Simulation summary

compound, theory, closest Ir separation at the energetically most favourable adsorption site [Å], "adatom z coordinate at its ground-state site, with the clean surface's topmost atom at z = 0 [Å]", Bader partial charge at the energetically preferred site [e], size of the adatom's Hirshfeld spin moment at its lowest-energy binding site [Bohr magnetons], ΔE(hcp − fcc) [eV]
lone Ti adatom on 3% biaxially compressed Ir(111), r2SCAN+rVV10, 2.37, 1.88, 1.34, 0.00, -0.172